Calculations on iron(II) diphosphate(001) (space group P-1, triclinic) (terminated by 2 O over Fe, from the bulk band edges) with HSE06 yield an EA of 1.96 eV.
With r²SCAN+U, we obtain for Cs2CoO3(010) (space group Cmce, orthorhombic) (terminated by Cs over O, from the bulk band edges) an EA of 1.61 eV.
With HSE06, we obtain for the (010) surface of LiB6C (space group Amm2) (ending in Li over 2 B, from the bulk band edges) an EA of 3.29 eV.
Calculations on ZrVO4(112) (space group I41/a, tetragonal) (terminated by O over 2 O, from the bulk band edges) with r²SCAN+U yield an EA of 5.15 eV.
Calculations on BaZnMo2O8(10-10) (space group P-3m1, trigonal) (terminated by O (out of MoO2) over MoO (out of MoO2) and 2 O, from the bulk band edges) with HSE06 yield an EA of 4.10 eV.
With HSE06, we obtain for CsSb2F7(11-1) (space group C2/c, monoclinic) (terminated by F over F, from the bulk band edges) an EA of 1.94 eV.
Calculations on Mg3BiSb(10-11) (space group P3m1, trigonal) (terminated by Mg over Sb, from the bulk band edges) with r²SCAN+rVV10 yield an EA of 3.22 eV.
With r²SCAN+rVV10, we obtain for Ba5Sb4(201) (space group Cmce, orthorhombic) (terminated by half a plane of Ba over Ba and 2 Sb, from the bulk band edges) an EA of 2.63 eV.
With HSE06, we obtain for the (001) surface of MgWO4 (space group P2/c) (ending in O over O, from the bulk band edges) an EA of 4.30 eV.
With r²SCAN, we obtain for the (110) surface of CsNbB2O6 (space group Pmn21) (ending in half a plane of O over B, half a plane of O and O, from the bulk band edges) an EA of 2.25 eV.
Calculations on the (010) surface of Ag2FeSiS4 (space group Pc) (ending in S over AgFeS, from the bulk band edges) with r²SCAN yield an EA of 4.71 eV.
With HSE06, we obtain for the (100) surface of BiMnSnO6 (space group P42nm) (ending in O over 2 O, BiMnSn, 2 O, O, O and 2 O, from the bulk band edges) an EA of 6.13 eV.